First-principles data

MACE-MPA-0 (machine-learned potential) run on TiSiO4 [F-43m] finished: lowest zone-center optical phonon frequency (negative if imaginary) = -57.98 cm⁻¹
HSE06@PBE run on Cs₂AgYCl₆ [Fm-3m], ε_biax = -2% in the (001) plane finished: theoretical electronic band gap = 5.3 eV